Calculated properties

According to ωB97M-V without VV10//ωB97X-D3(BJ), gaseous TeMe(NEt2) (name: (diethylamido)(methyl)tellurium) has a dipole moment of 1.41 D.

According to r²SCAN, a Ga atom (bonded to 4 O; 3.99 Å from the defect) at an O vacancy (charge 0; the missing O was bonded to 2 In, 1 Ga and 1 Zn; nearest metals In at 1.7 Å, Ga at 1.8 Å, Zn at 2.2 Å, In at 2.4 Å and In at 3.4 Å) in a-InGaZnO (In:Ga:Zn = 3:2:1) (remark: not checked against measurements; a learned potential made the glass; with the core hole its sign may differ) has an initial-state ΔBE(Ga 1s) vs. the Ga mean in the defect-free film of 0.10 eV and an initial-state Ga 1s core-level binding energy shift relative to the same atom in the defect-free structure of 0.14 eV.

At the DD-PBE0 on HSE06 geometries level, a C–Sn defect pair (C_O–Sn_Hf) in monoclinic hafnium(IV) oxide (charge +1, spin 1/2, on the O site with 3 Hf at a mean 2.08 Å, about C1 symmetry, nucleus: O with 4 Hf at 2.11 to 2.25 Å, 2.7 Å from the atom with the most spin) (remark: this charge is never the stable one) shows an isotropic ¹⁷O hyperfine constant A_iso of -9.50 MHz, an A_dip(¹⁷O) (A∥ = A_iso + 2A_dip) of -2.95 MHz, a ¹⁷O quadrupolar coupling constant CQ of -0.79 MHz and a local spin population from Voronoi analysis of 0.020 electrons.

At the transition-state theory on r²SCAN+rVV10 level, the reaction SiCl4(g) → SiCl3* + Cl* (dissociative adsorption) at the two atoms of one dimer (bare Si and bare Si) on otherwise H-saturated 3C-SiC(001)-2×1 slab (1.52 nm² cell) (remark: this method missed its lab check on barriers) shows a log10 of the gas-surface reaction rate in s⁻¹ per free site at a reactant gas pressure of 1 Torr and 1100 °C of 2.2, a log10 of the gas-surface reaction rate in s⁻¹ per free site at a reactant gas pressure of 1 Torr and 1350 °C of 2.2, a log10 of the gas-surface reaction rate in s⁻¹ per free site at a reactant gas pressure of 1 Torr and 1600 °C of 2.2 and a base-10 logarithm of the rate constant (s⁻¹) at 1100 °C, with the adsorbed state as the initial state of 11.3.

According to rev-vdW-DF2, an ordered monolayer of the phosphonic acid C12H27O3P (R-PO(OH)2 → RPO3* + H2, R = dodecyl) on pristine (111) facet of Ir (4.49 molecules per nm², 2 per cell) (remark: not checked against measurements) has a WF of the uncoated surface of 5.78 eV.

According to r²SCAN, an O vacancy in the interfacial region between Al2O3 and the In-terminated InP(001) substrate (5.8 Å into the amorphous Al2O3 from interface 1, the upper cation-terminated (001) face of InP against Al2O3, at a site bonded to 3 Al) (remark: one site in one model; one charge is only metastable; a nearby site is lower; a lower state of another sort isn't counted; not converged with the cell's size; a lower structure may be missing; the same calculation in HSE06 missed its lab check) has a (+2/+1) charge transition level above the VBM of InP of 1.95 eV and a (+2/0) charge transition level above the VBM of InP of 1.84 eV.

According to HSE06, missing O atom near the interface of an Al2SiO5 film on GaN(0001) (3.3 Å into the amorphous Al2SiO5 from interface 1, the Ga face, (0001), of GaN against Al2SiO5, at a site bonded to 2 Al + 1 Si) (remark: one site in one model; includes a wider rearrangement of the stack; not converged with the cell's size; a lower structure may be missing; this method missed its lab check; includes rebonding) has a ΔQ between the relaxed geometries of charge states +2 and 0 of 19.0 amu^½ Å.

According to RPBE//rev-vdW-DF2, surface-bound SiCl3I on silicon-terminated Mo5Si3(110) (remark: the same calculation in rev-vdW-DF2 missed its lab check) has an adsorption energy, with more negative values meaning stronger binding of 0.41 eV and a formation energy w.r.t. HCl(g) + SiH4(g) + HI(g) + H2(g) of -2.20 eV.

According to r²SCAN, a Ge DB (Ge_2Si back-bonded) near SiO2/relaxed Si0.25Ge0.75(001) (0.5 Å into the Si0.25Ge0.75 from interface 2, total charge 0, reaction: Ge• + HF → Ge-F + H) (remark: one path at one site in one model; the released atom ends up bonded, not free; only H's modes are counted, with one too many at the saddle; not checked against measurements) has a change in forward barrier height due to zero-point energy, for hydrogen of -0.070 eV, a ZPE correction to the forward barrier (D) of -0.050 eV, a ΔE_ZPE,rev (H) of 0.015 eV, a zero-point energy correction to the reverse barrier for deuterium of 0.011 eV, a ΔE_ZPE (reaction, H) of -0.085 eV and a ZPE correction to ΔE_rxn with D in place of H of -0.060 eV.

According to HSE06 on r²SCAN+rVV10 geometries, wurtzite-structure AlN containing 12.5 at.% lithium and 25 at.% silicon relative to total cations (stress-free, one quasi-random Al30Si12Li6N48 cell, uniform polarization reversal through the layered hexagonal structure) has a calculated E_gap (at the transition state) of 3.65 eV.

According to HSE06, an O vacancy in the near-interface region of SiO2 on polar-face 4H-SiC (3.1 Å into the amorphous SiO2 from interface 1, the Si face, (0001), of 4H-SiC against SiO2, total charge 0, reaction: Si-Si + a free H atom → Si• + H-Si, or a bridge of H) (remark: one path at one site in one model; the reactants have a lower arrangement; not checked against measurements) has a forward energy barrier of 0.82 eV and a ΔE_rxn of -1.23 eV.

According to RPBE, V_Ni–V_Si complex in nickel monosilicide (NiSi) in Pnma (remark: the same calculation in r2SCAN missed its lab check on diffusion in compounds; the path runs obliquely to this direction) has an Em (∥ a) of 0.88 eV and a Qa (E_f + Em), stoichiometric crystal at 300 °C of 3.06 eV.

According to LDA, rocksalt-structured ZnO with substitutional Mn at a cation fraction of 8.33% (stress-free, one quasi-random Zn44Mn4O48 cell) (remark: the same calculation in HSE06 missed its lab check) has a calculated E_gap (counting any defect levels) of 0.00 eV.

At the DD-RSH-CAM level, the Mn interstitial in CuAu-ordered Ga0.5Al0.5As in P-4m2 (an ordered alloy) (remark: a lower state may be missing; a less sure level; this method missed its lab check on levels) shows a zero-phonon transition energy for hole capture by the q = +1 defect of 1.64 eV, a relaxation energy for hole capture in charge state +1 of 0.60 eV, an average phonon energy ⟨ħω⟩ for hole trapping at a defect of charge +1 of 21 meV, a lower bound on the electron–phonon coupling strength (Huang–Rhys S) for hole capture at defect charge +1 of 28.7, a classical barrier ΔEb for non-radiative hole capture in the +1 charge state of 0.46 eV and a luminescence band maximum for radiative capture of a hole by the defect with charge +1 of 1.04 eV.

According to TASK on r²SCAN geometries, Si3Ge (P-4m2) with Zn on 6.25% of the Ge sites (7.5×10²⁰ cm⁻³) (ordered alloy, periodic array of neutral dopants, at the undoped r2SCAN lattice, no spin-orbit coupling) (remark: the same calculation in HSE06 missed its lab check) has a rigid-band optical effective mass of the undoped host along the c axis at the same hole density of 0.344 m0 and a rigid-band in-plane (⊥ c) optical effective mass of the undoped host at the same hole density of 0.343 m0.

According to G0W0@ωB97X-D3(BJ)//ωB97X-D3(BJ), gaseous InH2(OMe) (name: dihydrido(methoxo)indium) has a binding energy of occupied level 1, counted from the highest, with levels of like energy grouped of 9.9 eV.

At the r²SCAN level, Sr:ZrO2 in the antipolar Pbca phase, 6.25 cation% Sr, with compensating V_O on 3.12% of O sites (clamped to the polar phase's (001) plane at +2% biaxial strain, in its own lowest orientation, one quasi-random Zr30Sr2O62 cell) (remark: not checked against measurements) shows a calculated E_gap (counting any defect levels) of 4.26 eV.

At the RPBE//rev-vdW-DF2 level, the reaction Ti(N(CH3)2)2Cl2* → Ti(N(CH3)2)2Cl* + Cl* on Al-terminated Al3Ti(110) precovered with 5.0 C2H5 per nm² (1.4 nm² cell) (remark: only an estimate, as no saddle converged; it binds differently on the clean surface) shows a change in transition-state energy from the clean surface, with both energies relative to the gas of 2.20 eV.

At the HSE06 on r²SCAN geometries level, an O atom (bonded to 1 In, 1 Ga and 2 Zn; 2.91 Å from the defect) at an O vacancy holding one H (charge -1; as H on metal; the missing O was bonded to 1 In, 1 Ga and 2 Zn; nearest metals In at 1.7 Å, Zn at 2.1 Å, Zn at 2.2 Å, Ga at 2.6 Å and Ga at 3.5 Å) in a-InGaZnO (In:Ga:Zn = 1:1:2) (remark: such values missed their lab check; a learned potential made the glass; metals trap two of the electrons, and in HSE06 such forms are almost never as stable as charge +1) shows an oxygen-17 quadrupolar coupling C_Q of 4.43 MHz.

According to RPBE on rescaled r²SCAN geometries, a freestanding 1.14-nm-thick (110)-oriented thin film of copper (Cu) in Fm-3m (9 atomic layers, with 5.5 N atoms/nm² adsorbed in an ordered layer on the top face) has a DOS(EF) normalised by the number of atoms in the conductor of 0.404 states/(eV atom).

According to LAK with a full core hole on r²SCAN geometries, an O atom (neighbours Ga at 1.85 Å (which has 4 O), Zn at 2.11 Å (5 O), In at 2.13 Å (6 O), In at 2.24 Å (6 O)) in a-InGaZnO (In:Ga:Zn = 2:3:1) (defect-free, quenched sample 3, 1 eV broadening, energy scale calibrated to ZnO's measured peak) (remark: not checked against measurements; a learned potential made the glass) has a X-ray absorption cross-section σ at O K-edge peak 1 of 2 of 1.09 Mb and a cross section at the 2nd of 2 maxima in the O K-edge NEXAFS of 0.78 Mb.

According to optB88-vdW//rev-vdW-DF2, the reaction Ru(C2H5)Cp(CO)2* → Ru(C2H5)Cp(CO)* + CO* on Ru(10-15) precovered with 8.9 O per nm² (1.69 nm² cell) (remark: the same calculation in rev-vdW-DF2 missed its lab check on clean surfaces' barriers; the layer has a lower arrangement that the search missed; the barrier may be too high, as the path starts above the reactants' lowest state; the layer rearranges into a higher form than its reference, and a lower one may exist; the search may have missed a lower arrangement of the layer; it binds differently on the clean surface) has a change in transition-state energy from the clean surface, with both energies relative to the gas of 1.70 eV.

According to PBE0-D3(BJ)/SMD//B3LYP-D4, the reaction of the OH⁻ anion with GaCl2(H2O)–AsH2 (model compound for GaAs) that cleaves the Ga–As linkage in water (3 further explicit waters, etchant at 1 mol/L, an alternative to the lowest path found, hydrolysis) (remark: this method missed its lab check; the metal has fewer neighbors than in many solids, so may react far more easily than its film; the metal may hold too few waters; ωB97M-V's barriers on metals are below measured ones) has a free energy of activation ΔG_act (25 °C, max. rise from reactants or any prior minimum) of 111.3 kJ/mol.

According to rev-vdW-DF2//r²SCAN+rVV10, the etch step (*Ge)2(*GeH)Ge(OH) + HCl(g) → (*Ge)(*GeH)GeCl(OH) + *GeH (HCl breaking the Ge-Ge back bond) on (OH + H)/Ge(100)-(2×1) (one pair on each dimer, every OH on the same side of the row) (at the Ge that starts bonded to O at 1.80, Ge at 2.44, Ge at 2.45 and Ge at 2.52 Å, whose 2.45 Å bond breaks, 1.28 nm² cell) (remark: r2SCAN+rVV10 missed its lab check on barriers; a higher saddle may lie on the way; a lower path may exist; the saddle covers only a later part of the step) has a saddle-point energy relative to the separated-reactant asymptote of 1.30 eV.